tetragonal PdTi2Si2 (P4/mbm, no. 127) by PBEsol => volume 14.5 Å³/atom
ZrTe3 (P21/m), sheet, 3 layers by HSE06+D3(BJ) => density of states within about 0.2 eV of the Fermi level 0.218 states/eV per atom